## bare β-Ga2O3(010), top Ga atom (originally bonded to 3 O) carrying 3 SCH3 (the surface has 3 H on its O atoms), 1.37 nm² cell
r²SCAN+rVV10 results
remark: a state may be metastable; the surface is metastable, as it has a lower form
Bader partial charge on the gallium atom: 1.62 e
total net charge on the ligands (Bader): -1.22 e
Δz of the Ga atom (positive outward): 0.70 angstrom
shortest Ga–surface bond length: 1.87 angstrom
number of surface atoms still bonded to the Ga atom: 2